Calculated properties

With PBEsol+U, we obtain for Bi substituting for Cu in delafossite ScCuO2 (space group R-3m) (1 in 7) (remark: doubtful: differences from other cells or methods may come from unequal k-meshes, smearings or other settings) a maximum site-projected spin moment of 0.667 μB.